Computed values

When a pair made of an Ag substitutional on Zn and a F substitutional on O in wurtzite zinc monoxide (charge +1, spin 1/2, about Cs symmetry, nucleus: Zn with 4 O at 1.95 to 1.99 Å, 3.06 Å from the atom with the most spin, mean of 2 alike) is calculated with PBEsol on HSE06 geometries, the quadrupole coupling eQVzz/h of ⁶⁷Zn is -7.82 MHz and the net spin on the atom (in its Voronoi cell) is 0.011 electrons.